Simulation summary

DFT (PBEsol) gives Co replacing Ni at the Σ9 (221) symmetric tilt boundary about [1-10] in CsCl-type NiAl (0.74 nm² per solute atom) (remark: not checked against measurements; the cut leaves faces that lie above the crystal's plain ones) a Rice-Wang change in work of separation per solute atom, solute at its most stable site on either fracture surface (negative if embrittling) of -0.08 eV.
PBEsol with a finer k-mesh on r²SCAN+rVV10 geometries predicts that a w-Al₀.₆₇Sc₀.₃₃N(0001) capacitor (Mo(110) electrodes, shorted, V = 0) (8 cation planes thick, ordered alloy with zigzag chains of the rarer cation, bcc Mo strained to fit the film, single domain, with 1/3 O added for each outermost cation at its top interface, polarized toward the top interface) (remark: the same calculation in HSE06 missed its lab check; an interface reacted) has an electron SBH at the interface on the tail side of the polarization vector of 0.75 eV, a conduction-band offset from the electrode Fermi level (P toward the interface) of 0.99 eV, a depth of the valence-band maximum below the electrode Fermi level (P away from the interface) of 2.07 eV and a hole Schottky barrier height with polarization pointing toward the interface of 1.83 eV.
hybrid DFT (HSE06) gives a substitutional Li impurity at the Ga site paired with a substitutional Zn impurity at the Ga site in beta-gallia (C2/m, No. 12) (charge 0, spin 1/2, on the Ga site with 4 O at a mean 1.84 Å and the Ga site with 4 O at a mean 1.84 Å, about C1 symmetry, nucleus: Zn with 4 O at 1.87 to 2.13 Å, part of the defect, 3.2 Å from the atom with the most spin) (remark: the isotropic part lacks core polarization) a principal component of A(⁶⁷Zn) with the smallest absolute value of -7.76 MHz, a ⁶⁷Zn HFC tensor eigenvalue of intermediate magnitude of -7.90 MHz and a zinc-67 hyperfine interaction along the principal axis of strongest coupling of -9.29 MHz.
G0W0@ωB97X-D3(BJ)//ωB97X-D3(BJ) predicts that gaseous SiF2(NiPr2) (name: (diisopropylamido)difluorosilicon) (remark: not checked against measurements) has an electron binding energy of occupied level 1, numbered downward from the highest with degenerate levels taken together of 8.2 eV, an electron binding energy of occupied level 2, numbered downward from the highest with degenerate levels taken together of 9.1 eV, an electron binding energy of occupied level 3, numbered downward from the highest with degenerate levels taken together of 9.9 eV, an electron binding energy of occupied level 4, numbered downward from the highest with degenerate levels taken together of 11.9 eV, an electron binding energy of occupied level 5, numbered downward from the highest with degenerate levels taken together of 12.4 eV and an electron binding energy of occupied level 6, numbered downward from the highest with degenerate levels taken together of 13.1 eV.
PBE0-D3(BJ)/SMD//B3LYP-D4 with 12 explicit outer waters gives the aqueous-phase deprotonation step [Sn(H₃SiO₄)(OH)₃(H₂O)₂] → [Sn(H₃SiO₄)(OH)₄(H₂O)]⁻ + H⁺ (ligand, in any protonation state: silicate) (remark: the same calculation in ωB97M-V/SMD missed its lab check; the method's mean absolute error on like measurements is 2.2 log units) a negative base-10 logarithm of the acid dissociation constant at 25 °C of 3.5.
r²SCAN+rVV10 gives Nd-doped, O-deficient tetragonal HfO₂ (P42/nmc) with Nd on 6.25% of cation sites and compensating vacancies on 1.56% of O sites (Hf₃₀Nd₂O₆₃ SQS supercell, one configuration, matched to the polar phase's (001) plane at 0% biaxial strain, own lowest-energy orientation) (remark: the tetragonal cell is distorted, and is tetragonal only on average) a Z*(Nd), mean of 4.14 e, a Z*(Hf), mean of 5.20 e and a Z*(O), mean of -2.61 e.
DFT (r2SCAN) gives an O atom (neighbours Ga at 1.81 Å (which has 4 O), Zn at 1.91 Å (4 O), Zn at 1.96 Å (4 O); 2.28 Å from the defect) at an O vacancy (charge +2; the missing O was bonded to 2 Ga and 1 Zn; nearest metals Ga at 2.0 Å, Ga at 2.1 Å, Zn at 2.1 Å, Ga at 2.2 Å and Ga at 3.2 Å) in amorphous Ga-Zn oxide (Ga:Zn = 1:1) (remark: not checked against measurements; a learned potential made the glass; includes a lasting rearrangement of the glass; without the cell's charged background, about 0.2 eV higher per unit of positive charge; with the core hole its sign may differ) an initial-state O 1s core-level binding energy shift relative to the O average in the defect-free film of -0.31 eV and an O 1s binding energy shift without final-state effects, relative to the same atom in the absence of the defect of -0.97 eV.
DFT (r2SCAN) predicts that an O atom (bonded to 1 In and 2 Ga; 2.94 Å from the defect) at interstitial H (charge +1; as a hydroxyl; nearest metals Ga at 2.3 Å, Ga at 2.5 Å, In at 2.5 Å, Ga at 2.6 Å and Ga at 3.0 Å) in amorphous ternary oxide containing indium and gallium in a mole ratio of 1 to 5 (remark: not checked against measurements; a learned potential made the glass; without the cell's charged background, about 0.2 eV higher per unit of positive charge; with the core hole its sign may differ) has an initial-state O 1s core-level binding energy shift relative to the O average in the defect-free film of -0.50 eV and an O 1s binding energy shift without final-state effects, relative to the same atom in the absence of the defect of -0.05 eV.
r²SCAN on r²SCAN+rVV10 geometries gives a Cl atom (bonded to 3 W of the surface; one of 3 alike) of reacted PCl3 (split into P (on W) and 3 × Cl (on W)) on pristine W(110) (adsorbate coverage of 0.88 per nm²) (remark: other products may be lower) a ground-state q_Bader(Cl) of -0.62 e, a Bader charge on Cl in the core-hole state, including the charge of the hole of -0.11 e, a change in adsorbate Bader electron population from the ground state to the core-hole state (overestimates electron transfer) of 0.54 and a max–min spread in initial-state Cl 2p3/2 chemical shifts among like atoms of 0.16 eV.
r²SCAN+rVV10 gives the band of the rock of CH3 bonded to Al (the higher in wavenumber of 2 such; one mode per cell) at the reacting site after the step Si-H* + AlMe3 → Si-AlMe2* + CH4 on Si(100)-(2×1)-H phase with all dimers doubly occupied as H–Si–Si–H (lateral cell size 1.2 nm²) (remark: not checked against measurements; the product may have lower forms) an out-of-plane IR intensity per cell of 85 km/mol.
r²SCAN+rVV10 gives HfO₂ (polar orthorhombic, No. 29) doped with Y and W on 12.5% and 6.25% of the cation sites respectively (stress-free, Hf₂₆Y₄W₂O₆₄ SQS supercell, one configuration) (remark: not checked against measurements) a bulk modulus (Voigt–Reuss–Hill average) of 197 GPa and a shear modulus (Voigt–Reuss–Hill average) of 105 GPa.
PW6B95-D3(BJ)//ωB97X-D3(BJ) gives the gas-phase adduct of Sc(NH₂)₂Br with NH₃ preceding protonolysis to Sc(NH₂)₃ and HBr (2S+1 = 1) (remark: not checked against measurements) a ΔH(298 K) relative to separated reactants of -112.4 kJ mol⁻¹.
ωB97M-V/C-PCM//B3LYP-D4 predicts that the aqueous reaction H2O + Al(OH)2(NHAlF(OH)(H2O))(H2O) → Al(OH)2(NH2)(H2O) + AlF(OH)2(H2O) (undissociated molecules at 1 mol/L in pure water, no explicit solvent) (remark: checked against only a few measurements) has a free energy of reaction ΔGr (T = 25 °C) of -25.4 kJ mol⁻¹.
HSE06 on r²SCAN geometries predicts that α-Ga₂O₃ (R-3c) containing 1.3×10²¹ cm⁻³ substitutional H on O sites (2.08% site fraction) (neutral dopants in a periodic supercell, undoped r2SCAN lattice parameters, without SOC) (remark: not checked against measurements) has a band-unfolding weight on the Fermi surface of 67 %, a H-derived fraction of the band at the Fermi level EF of 0.7 % and a fraction of the band on the replaced host atom prior to doping, at the Fermi surface of 1.0 %.
DFT (r2SCAN) gives a suspended (111)-oriented film, 1.16 nm in thickness, of titanium monoaluminide (P4/mmm, No. 123) (four-atom cell indices, 5 atomic planes thick, at 300 K, conduction along [1-10], atom-projected within spheres) (remark: magnetic here, unlike the bulk, perhaps spuriously) a layer-resolved ballistic conductance fraction (layer 1 from the top, mixed Al–Ti plane) of 18.3 %, a layer-resolved ballistic conductance fraction (layer 2 from the top, mixed Al–Ti plane) of 23.0 % and a layer-resolved ballistic conductance fraction (layer 3 from the top, mixed Al–Ti plane) of 17.4 %.
rev-vdW-DF2 gives solid Pt(C10H5F7NO)2 (C10H5F7NO has SMILES [O-]C(=Cc1ccccn1)C(F)(F)C(F)(F)C(F)(F)F) (molecular crystal, space group P21/c, Z = 2 in the primitive cell, hypothetical structure based on the Pd analogue) a lowest optic mode frequency at the Brillouin-zone centre of 17 cm^-1.
DFT (r2SCAN) predicts that a Ga atom (bonded to 4 O; 3.42 Å from the defect) at an O vacancy with one H 2.7 Å away (charge -1; as H on metal; the missing O was bonded to 1 In and 3 Zn; the metals nearest to the vacant site are In at 1.4 Å, Zn at 2.2 Å, Zn at 2.4 Å, Zn at 3.0 Å and In at 3.2 Å) in InGaZnO₄ in the amorphous state (remark: not checked against measurements; a learned potential made the glass; metals trap two of the electrons, and in HSE06 such forms are almost never as stable as charge +1; includes a lasting rearrangement of the glass; without the cell's charged background, about 0.2 eV higher per unit of positive charge; with the core hole its sign may differ) has an initial-state Ga 1s core-level binding energy shift relative to the Ga average in the defect-free film of -0.09 eV and a Ga 1s binding energy shift without final-state effects, relative to the same atom in the absence of the defect of 0.14 eV.
RPBE on rescaled r²SCAN geometries gives a suspended (0001)-oriented film, 0.67 nm in thickness, of rhenium (P6₃/mmc, No. 194) (number of atomic layers N = 3) a DOS at EF of 1.38 states/(eV atom).
hybrid DFT (HSE06) predicts that a substitutional W impurity at the Ga site in gallium mononitride (charge +1, spin 1, about C3v symmetry, nucleus: Ga with 4 N at 1.94 to 1.98 Å, 3.28 Å from the atom with the most spin, mean of 3 alike) has a ⁶⁹Ga quadrupolar coupling constant CQ of 10.2 MHz, a η_EFG of 0.05, a site spin magnetisation (Voronoi-cell integration) of 0.014 electrons, a s-orbital spin population in the atom's PAW sphere of 0.004 electrons, a Np↑ − Np↓ in the atom's PAW sphere of 0.007 electrons and an atomic d spin population ρd (PAW sphere) of 0.002 electrons.
B3LYP-D4/C-PCM predicts that Si–O bond cleavage by H2O in the titanium silicate cluster SiF₃-OTi(OH)₃ in aqueous solution (pure water, 3 explicit water molecules added, via the associative pathway) (remark: this method missed its lab check; the vibrations don't confirm a saddle; the metal has fewer neighbors than in many solids, so may react far more easily than its film; the metal may hold too few waters; forms with a further bridge, which can be much lower, were left out) has a Gibbs free energy at 25 °C of the upper point relative to the lower point (points taken from the ωB97M-V barrier) of 46.7 kJ mol⁻¹.
DD-PBE0 on HSE06 geometries gives a substitutional As impurity at the Si site paired with a substitutional Hf impurity at the Si site in alpha-quartz silicon(IV) oxide (charge 0, spin 1/2, about C1 symmetry, nucleus: As with 4 O at 1.72 to 1.86 Å, part of the defect and with the most spin) (remark: this charge is never the stable one) a quadrupole coupling constant e²qQ/h of ⁷⁵As of -115 MHz and a site spin magnetisation (Voronoi-cell integration) of 0.448 electrons.
PBEsol on HSE06 geometries predicts that a substitutional Sc impurity at the Si site paired with a substitutional vanadium impurity at the Si site in 4H-carborundum (4H polytype, charge +1, spin 1/2, on the quasi-cubic site of Si and the quasi-cubic site of Si, about C1 symmetry, nucleus: Sc with 5 C at 2.08 to 2.94 Å, part of the defect, 2.17 Å from the atom with the most spin) (remark: transition-metal guests' couplings missed their lab check) has an a_iso(⁴⁵Sc) of 6.41 MHz and an anisotropic hyperfine constant b of ⁴⁵Sc (A∥ = a + 2b) of 19.4 MHz.
PBEsol on HSE06 geometries predicts that a substitutional P impurity at the Si site paired with a substitutional P impurity at the Si site in sinoite (disilicon dinitride oxide) (charge -1, spin 1/2, about C1 symmetry, nucleus: Si with 1 O at 1.62 Å and 3 N at 1.71 to 1.74 Å, 2.63 Å from the atom with the most spin) (remark: this charge is never the stable one; the isotropic part lacks core polarization) has an isotropic ²⁹Si hyperfine parameter A_iso of -11.7 MHz and an anisotropic HF interaction constant b for ²⁹Si (defined by A∥ = a + 2b) of -1.49 MHz.
optB88-vdW//rev-vdW-DF2 gives the reaction PH2* → PH* + H* on Al/Cu-terminated θ-CuAl2(101) (remark: the same calculation in rev-vdW-DF2 missed its lab check) an activation energy from the adsorbed reactant of 0.77 eV.
DFT (PBEsol) gives zirconium(III) nitride (Fm-3m, No. 225) ([210] tensile deformation with full transverse and shear relaxation) (remark: not checked against measurements) an engineering tensile strain at peak stress of 16.2 %.
hybrid DFT (HSE06) gives a Si dangling bond (backed by two Si and one O) with added S near the interface of SiO2 on Si0.75Ge0.25(001) strained to Si (0.8 Å into the Si0.75Ge0.25 from interface 2) (remark: one site in one model; the site was built around H, so may be tight; a lower structure may be missing; the passivant also bonds to other atoms; not checked against measurements) a passivation reaction energy (negative if exothermic) exchanging atoms with orthorhombic S8 (Fermi level at mid-gap of Si0.75Ge0.25) of -0.25 eV and a passivation reaction energy (negative if exothermic) from H2S, releasing H2 (Fermi level at mid-gap of Si0.75Ge0.25) of 0.18 eV.
RPBE//rev-vdW-DF2 predicts that Hf(NH₂)Cl₄(ad) → Hf(HCl)(NH)Cl₃(ad) on HfN(100) (Hf/N-terminated) (remark: this method puts whole depositions too far uphill) has a surface reaction energy ΔE, each adsorbate in its own cell of 1.78 eV.
r²SCAN ΔSCF on r²SCAN+rVV10 geometries gives a surface Al atom (bonded to 3 O, H and Cl; 1.9 Å below the adsorbate-free surface's top heavy atom) beside the adsorbed product of the step O-H* + SiH2(NEt2)2 → O-SiH2(NEt2)* + HNEt2 on chlorinated α-Al2O3(0001), with 5.1 terminal Cl and 5.1 bridging OH per nm² (coverage 0.73 per nm²) (remark: its lab check passed, but had no case like this; the product may have lower forms) an Al 2p3/2 chemical shift referenced to the substrate's own Al 2p3/2 line of 0.11 eV, an Al 2p3/2 core-level shift excluding final-state screening, relative to the same line of the substrate of 0.09 eV and a final-state contribution to the Al 2p3/2 core-level shift relative to the substrate peak of 0.02 eV.
DFT (r2SCAN) gives Pd migration by the vacancy mechanism in Nb2N (P-31m) (on Nb's site, paired with a vacancy of Nb) a QTAIM charge of Pd in the ground-state configuration of -0.33 e, a magnetic moment of Pd in the lowest-energy state of 0 Bohr magnetons, a ground-state relaxation volume of -4.8 Å^3 and a nearest palladium-nitrogen separation in the lowest-energy state of 2.14 Å.
hybrid DFT (HSE06) predicts that oxygen interstitial near the heterointerface of an amorphous ZrO₂ film on amorphous Al₂O₃ (5.3 Å into the amorphous ZrO2 from interface 1, bonded to 1 O + 2 Zr at charge +2, bonded to 3 Zr at charge -2, Fermi level at the VBM of amorphous ZrO2, against O2 molecules) (remark: one site in one model; not checked against measurements) has a ΔHf (q = +1) of -0.91 eV and a ΔHf (q = 0) of 0.66 eV.
HSE06-D3(BJ)//r²SCAN+rVV10 predicts that the reaction AlMe2* → AlMe* + Me* (further dissociation; following AlMe3 → AlMe2* + Me*; the grafted Al is bonded to two O and one Zn of the surface) on wurtzite-structured ZnO(10-10) with no adsorbates (1.34 nm² slab cell) (remark: not checked against measurements) has an activation barrier of 0.66 eV and a barrier for the reverse reaction of 0.71 eV.
one-shot HSE06 on r²SCAN+rVV10 orbitals and geometries predicts that an antipolar Pbca HfO₂ (100) slab in vacuum (6 cation layers) (Miller indices referred to a 10.0 × 5.2 × 5.0 Å cell, under -1.5% biaxial strain, clean surfaces) (remark: not checked against measurements; it may have no barrier to the lower form; only metastable) has a specific surface energy (mean of both faces, relative to the equally strained crystal) of 2.03 J/m² and an energy relative to the unstrained bulk monoclinic (P21/c) phase of 617.6 meV per cation.